formula  case  functional  remark  result
Mo native oxide, modeled as a-MoO3 with 4.1 OH/nm²  MoO2Cl2 adsorbed on a full inhibitor layer of 3-hexyne (bound by hexyne + H* → C6H11*; 2.7 per nm²), at a gas pressure of 10 Pa, in a 1.46 nm² simulation cell  transition-state theory on optB88-vdW//r2SCAN+rVV10  not checked against measurements; one patch of a glass that a learned potential made; with estimated vibrations  log10 θeq of the intact molecule at 400 °C, neglecting reactions -8.5
clean Cu(111)  bis(cyclopentadienyl)ruthenium adsorbed on a full inhibitor layer of acetylacetone (enol) (bound by Hacac → C5H7O2* + ½ H2; 2.7 per nm²), less one molecule per cell,, at a gas pressure of 10 Pa, in a 1.48 nm² simulation cell  transition-state theory on r2SCAN+rVV10  not checked against measurements; with estimated vibrations  log10 θeq of the intact molecule at 250 °C, neglecting reactions -3.4
clean Ru(0001)  HfI4 adsorbed on a full inhibitor layer of 3-hexyne (bound by hexyne → C6H9* + ½ H2; 3.2 per nm²), at a gas pressure of 10 Pa, in a 1.57 nm² simulation cell  transition-state theory on optB88-vdW//r2SCAN+rVV10  not checked against measurements; with estimated vibrations  log10 θeq of the intact molecule at 250 °C, neglecting reactions -7.9
NH2/NH-terminated amorphous Si3N4 (4.3 NH2/nm², 4.3 NH/nm²)  MoCl5 adsorbed on a full inhibitor layer of hexafluoroacetylacetone (enol) (bound by Hhfac + NH2* → C5HO2F6* + NH3; 1.7 per nm²), at a gas pressure of 10 Pa, in a 1.16 nm² simulation cell  transition-state theory on rev-vdW-DF2//r2SCAN+rVV10  not checked against measurements; one patch of a glass that a learned potential made; the slab has a lower form; with estimated vibrations  log10 θeq of the intact molecule at 400 °C, neglecting reactions -9.9
clean Mo(110)  MoO2Cl2 adsorbed on a full inhibitor layer of methanethiol (bound by MeSH → CH3S* + ½ H2; 7.8 per nm²), at a gas pressure of 10 Pa, in a 1.54 nm² simulation cell  transition-state theory on optB88-vdW//r2SCAN+rVV10  not checked against measurements; the adsorbed precursor is ionized, so this holds only at about one per cell; with estimated vibrations  log10 θeq of the intact molecule at 400 °C, neglecting reactions -4.8
hydroxylated monoclinic ZrO2(-111), with 4.5 bridging OH per nm²  MoO2Cl2 adsorbed on a full inhibitor layer of butanal (bound by butanal + H* → C4H9O*; 3.0 per nm²), less one molecule per cell,, 1.33 nm² cell, gas at 10 Pa  transition-state theory on HSE06-D3(BJ)//r2SCAN+rVV10  not checked against measurements; with estimated vibrations  log10 θeq of the intact molecule at 400 °C, neglecting reactions 0.0
clean W(110)  HfCl4 adsorbed on a full inhibitor layer of hexafluoroacetylacetone (enol) (bound by Hhfac → C5HO2F6* + ½ H2; 2.0 per nm²), less one molecule per cell,, at a gas pressure of 10 Pa, in a 1.48 nm² simulation cell  transition-state theory on r2SCAN+rVV10  not checked against measurements; with estimated vibrations  log10 θeq of the intact molecule at 250 °C, neglecting reactions 0.0
wz-CoO(0001) with 5.7 bridging OH nm⁻², as a model of the native oxide on cobalt  tetrakis(dimethylamido)hafnium adsorbed on a full inhibitor layer of butanethiol (bound by BuSH + OH* → C4H9S* + H2O; 5.7 per nm²), less one molecule per cell,, at a gas pressure of 10 Pa, in a 1.40 nm² simulation cell  transition-state theory on r2SCAN+rVV10  not checked against measurements; with estimated vibrations  log10 θeq of the intact molecule at 250 °C, neglecting reactions -10.6
amorphous SiO2 with 4.1 OH per nm²  bis(tert-butylimido)bis(dimethylamido)molybdenum adsorbed on a full inhibitor layer of (dimethylamino)trimethylsilane (bound by SiMe3(NMe2) + H* → SiC3H9* + C2H7N; 2.8 per nm²), 1.45 nm² cell, gas at 10 Pa  transition-state theory on rev-vdW-DF2//r2SCAN+rVV10  not checked against measurements; one patch of a glass that a learned potential made; the slab has a lower form; with estimated vibrations  log10 θeq of the intact molecule at 250 °C, neglecting reactions -11.5
OH-terminated amorphous Al2O3 (7.2 OH nm⁻²)  tricarbonyl(cycloheptatriene)molybdenum adsorbed on a full inhibitor layer of (dimethylamino)trimethylsilane (bound by SiMe3(NMe2) + H* → SiC3H9* + C2H7N; 2.7 per nm²), at a gas pressure of 10 Pa, in a 1.11 nm² simulation cell  transition-state theory on r2SCAN+rVV10  not checked against measurements; one patch of a glass that a learned potential made; the slab has a lower form; with estimated vibrations  log10 θeq of the intact molecule at 250 °C, neglecting reactions -6.9
bare TiN(100)  RuO4 adsorbed on a full inhibitor layer of CF3COOH (bound by CF3COOH → C2O2F3* + ½ H2; 5.6 per nm²), less one molecule per cell,, 1.78 nm² cell, gas at 10 Pa  transition-state theory on optB88-vdW//r2SCAN+rVV10  not checked against measurements; with estimated vibrations  log10 θeq of the intact molecule at 250 °C, neglecting reactions 0.0
bare tetragonal W2N(001), of the β-Mo2N type  MoO2Cl2 adsorbed, at a gas pressure of 10 Pa, in a 1.46 nm² simulation cell  transition-state theory on optB88-vdW//r2SCAN+rVV10  not checked against measurements; its electronic state is in doubt; the slab has a lower form  log10 θeq of the intact molecule at 250 °C, neglecting reactions 0.0
Cu2O(100) slab with 5.6 bridge-bonded OH per nm² (native Cu oxide model)  H2O adsorbed on a full inhibitor layer of bis(dimethylamino)dimethylsilane (bound by SiMe2(NMe2)2 + H* → SiC4H12N* + C2H7N; 1.4 per nm²), at a gas pressure of 10 Pa, in a 1.43 nm² simulation cell  transition-state theory on optB88-vdW//r2SCAN+rVV10  r2SCAN+rVV10 missed its lab check on layers' densities and losses  log10 θeq of the intact molecule at 250 °C, neglecting reactions -6.7
clean Co(0001)  MoO2Cl2 adsorbed on a full inhibitor layer of 3-hexyne (bound by hexyne → C6H9* + ½ H2; 3.4 per nm²), less one molecule per cell,, at a gas pressure of 10 Pa, in a 1.47 nm² simulation cell  transition-state theory on optB88-vdW//r2SCAN+rVV10  not checked against measurements; the reference layer relaxed to a lower form; with estimated vibrations  log10 θeq of the intact molecule at 400 °C, neglecting reactions 0.0
OH-terminated amorphous HfO2 (6.7 OH nm⁻²)  (cyclopentadienyl)tris(dimethylamido)hafnium adsorbed on a full inhibitor layer of (dimethylamino)trimethylsilane (bound by SiMe3(NMe2) + H* → SiC3H9* + C2H7N; 2.5 per nm²), at a gas pressure of 10 Pa, in a 1.19 nm² simulation cell  transition-state theory on ωB97M-V//r2SCAN+rVV10  not checked against measurements; one patch of a glass that a learned potential made; with estimated vibrations  log10 θeq of the intact molecule at 250 °C, neglecting reactions -6.3
OH-terminated amorphous TiO2 (4.1 OH nm⁻²)  bis(ethylcyclopentadienyl)ruthenium adsorbed, at a gas pressure of 10 Pa, in a 1.46 nm² simulation cell  transition-state theory on optB88-vdW//r2SCAN+rVV10  not checked against measurements; one patch of a glass that a learned potential made  log10 θeq of the intact molecule at 250 °C, neglecting reactions -0.7